crystal; symmetry; case; functional; remark; result
LaIrCo2; C2/m; -; optB86b-vdW; -; "density of states N(E) averaged over approximately EF ± 0.2 eV 1.139 states/eV per atom; average Fermi velocity 2.092 10⁵ m/s; spin polarisation near the Fermi level -62.48 %; largest single-site spin moment (m_max) 0.914 μB"
FrLi3S2; P-3m1; -1% biaxial strain in the (10-10) plane; DD-PBE0; -; calculated Eg^dir 5.120 eV
AuCoTe2; P6_3/mmc; -; HSE06 hybrid DFT; doubtful; density of states N(E) averaged over approximately EF ± 0.2 eV 0.119 states/eV per atom
AgGaSi5; P4/mmm; -; DFT (PBEsol); -; enthalpy of formation 0.37 eV per atom
SrGeF6; Fm-3m; -; HSE06 hybrid DFT; -; Voigt-Reuss-Hill Poisson ratio ν_VRH 0.326
Ti2RhPtGe2; P-6m2; -; r2SCAN meta-GGA; -; enthalpy of formation -0.76 eV per atom
Mg3ZnO4; Pmmm; -1.2% biaxial strain in the (001) plane; PET-OMAD-S (machine-learned potential); -; "E_strain 3.264 meV/atom; avg. in-plane stress (+ = tension) -4.662 GPa"
Si2N2O; Cmc2_1; under biaxial strain of +4.5% in the (001) plane; DFT (PBEsol); -; "frequency of the lowest Γ-point optical mode (negative values denote imaginary frequencies) 200.3 cm^-1; average lattice thermal conductivity at 300 K 109.5 W m-1 K-1; isotopically pure lattice thermal conductivity κ_pure at 300 K, averaged over x, y and z 111.6 W m-1 K-1"
Al2SeSBr2; P-1; on the lattice of Al2SeSCl2; r2SCAN+D3(BJ)-ATM; -; calculated Eg^dir 3.668 eV
Ir4NiSi2; R-3m; under biaxial strain of +3% in the (0001) plane; r2SCAN meta-GGA; -; cell volume per atom 14.0 Å3/atom
In2Ga2AsSbP2; Pm; -; r2SCAN meta-GGA; -; "theoretical density 5.087 g/cm3; mean NN distance 2.463 angstrom; lattice constant a 6.816 angstrom; length of lattice vector b 4.167 angstrom; length of lattice vector c 7.215 angstrom; β angle of the conventional unit cell 90.18 deg"
Au5Sn; R32; +1.5% uniaxial deformation along [0001]; TASK; -; density of states N(E) averaged over approximately EF ± 0.2 eV 0.249 states/eV per atom